Simulation summary

r²SCAN run on amorphous oxide of In and Zn in the atomic ratio 2:1, In atom (bonded to 6 O at 2.14 to 2.28 Å) (the higher in coupling of 2 such), defect-free, melt-quenched sample 6 (remark: such values missed their lab check, which had only other elements; a learned potential made the glass) finished: quadrupole coupling C_Q of ¹¹⁵In = 187 MHz, field-gradient asymmetry η = 0.41
r²SCAN run on amorphous oxide of In and Zn in the atomic ratio 5:1, In atom (bonded to 6 O; to 5 O without the defect; 2.88 Å from the defect) at interstitial H (charge -1; as a hydroxyl; nearest metals Zn at 2.4 Å, In at 2.6 Å, In at 2.6 Å, In at 2.7 Å and In at 2.9 Å) (remark: such values missed their lab check, which had only other elements; a learned potential made the glass; metals trap two of the electrons, and in HSE06 such forms are almost never as stable as charge +1; includes a lasting rearrangement of the glass) finished: quadrupole coupling C_Q of ¹¹⁵In = 155 MHz, field-gradient asymmetry η = 0.06
PBEsol on HSE06 geometries run on theta-Al2O3, defect pair of O-site N and the Al vacancy, charge +3, spin 1/2, on the Al site with 4 O at a mean 1.77 Å and the O site with 3 Al at a mean 1.83 Å, about Cs symmetry, nucleus: Al with 4 O at 1.74 to 1.89 Å, 2.86 Å from the atom with the most spin, mean of 2 alike (remark: the isotropic part lacks core polarization) finished: isotropic ²⁷Al hyperfine coupling a = -1.47 MHz, axial ²⁷Al hyperfine coupling b (A∥ = a + 2b) = 0.87 MHz
CCSD(T) with measured sublimation enthalpies run on reaction Rh(C2H4)2Cp(g) + 5/2 N2H4(g) → Rh(s) + 2 C2H4(g) + 5 HCN(g) + 5 H2(g) finished: reaction enthalpy at 298 K = 3.07 eV
r2SCAN+rVV10 on rescaled PBEsol geometries run on Co (P63/mmc), [-12-10] step on the (10-10) surface, monolayer-high step on the unreconstructed (40-41) vicinal surface, 15.8 Å wide terraces with closely spaced top two planes, edge termination second lowest in PBEsol energy, with 6-fold coordinated Co as its least coordinated atom (remark: this method missed its lab check) finished: step formation energy per period = 637 meV, step formation energy per length = 258.4 meV/Å
r²SCAN run on an extra Rh atom in organosilicate glass (SiCOH) with one methyl group to three Si, charge +2, mean over cells' lowest sites (remark: this method missed its lab check; the glass is a bond-switching model) finished: distance from Rh to its nearest atom = 2.00 Å
r2SCAN+rVV10 run on amorphous InGaZnO4 surface with 6.9 OH groups per nm², band of the symmetric C-H stretch of CH3 bonded to C (3 modes per cell) at the reacting site before the step O-H* + O-SiH2(NHtBu)* → (O)2SiH2* + tBuNH2 (earlier: SiH2(NHtBu)2 binds at O-H and loses NHtBu as tBuNH2), slab model with a cell area of 1.2 nm² (remark: one small patch, and a learned potential made the glass) finished: mean length of the stretching bonds = 1.095 Å, Cartesian force constant between the bond's two atoms (along the bond) = 29.3 eV/Å²
optB88-vdW//rev-vdW-DF2 run on decomposition of AlCl3* to AlCl2* + Cl* on Al/Co-terminated CoAl(110) preloaded with 6.6 Cl/nm², periodic surface cell of 0.91 square nanometres (remark: the same calculation in rev-vdW-DF2 missed its lab check on clean surfaces' barriers; the saddle has no imaginary mode on a rigid slab; the layer rearranges into a higher form than its reference, and a lower one may exist; any barrier to entering the layer is left out) finished: energy of the transition state relative to the gas-phase reactant = -0.30 eV
GGA-PBEsol run on (101)-oriented alpha-cristobalite SiO2 with 4.9 Q3 Si-OH surface sites per nm², band of the antisymmetric Hf-O stretch of OH bonded to Hf (mixed with the bend of OH bonded to Hf; one mode per cell) at the reacting site before the step O-Hf(C5H5)(OH)2* + H2O → O-Hf(OH)3* + CpH (earlier: HfCp(NMe2)3 binds at O-H and loses NMe2 as HNMe2, then H2O replaces the grafted group's NMe2 with OH, releasing HNMe2 (twice)), slab model with a cell area of 1.6 nm² (remark: such values missed their lab check in r2SCAN+rVV10) finished: harmonic wavenumber = 581 cm-1
HSE06 on r2SCAN geometries run on GaAs (F-43m), interstitial Zn at the Ga core of the Lomer edge dislocation, Burgers vector 1/2⟨110⟩, line along ⟨110⟩, glide plane (001), core structure: 5/7 ring, one defect per 16.0 Å of line (remark: the same calculation in r2SCAN missed its lab check in Si; may be much too strong, as the cell's other dislocations add to the shear; includes the potential of a charged line, which depends on the cell; the crystal between the cell's cores is strongly sheared) finished: binding energy to the dislocation (positive if they attract, Fermi level 0.28 eV above the valence band) = 1.44 eV, binding energy to the dislocation (positive if they attract, Fermi level 0.69 eV above the valence band) = 1.53 eV
transition-state theory on r2SCAN+rVV10 run on clean Au(111), etch step CH3Cl(g) → CH3 (on 1 Au) + Cl (on 3 Au) (CH3Cl breaking its C-Cl bond), in-plane supercell area: 1.16 nm2 (remark: not checked against measurements) finished: log10 of the rate of crossing the barrier in s⁻¹ (from the gas at 1 Torr, per free site, 25 °C) = -17.0, log10 of the rate of crossing the barrier in s⁻¹ (from the gas at 1 Torr, per free site, 250 °C) = -8.5, log10 of the rate of crossing the barrier in s⁻¹ (from the gas at 1 Torr, per free site, 600 °C) = -3.7, log10 of the rate constant of crossing the barrier in s⁻¹ (from the adsorbed state, 25 °C) = -13.6, log10 of the rate constant of crossing the barrier in s⁻¹ (from the adsorbed state, 250 °C) = -2.6, log10 of the rate constant of crossing the barrier in s⁻¹ (from the adsorbed state, 600 °C) = 3.4
r2SCAN ΔSCF on r2SCAN+rVV10 geometries run on hydroxylated monoclinic HfO2(001), with 7.6 bridging OH per nm², F atom (bonded to Mo; F-Mo 1.85 Å; one of 3 alike) of intact adsorbed MoF6, coverage 0.95 per nm² (remark: not checked against measurements; at best metastable, as a reacted form is lower; less sure, as electrons probably drifted into a level that the hole pulls down) finished: core-level F 1s binding-energy shift (relative to F bonded to Mo in gaseous MoF6) = -3.57 eV, final-state (screening) part of the F 1s shift (relative to F bonded to Mo in gaseous MoF6) = -1.46 eV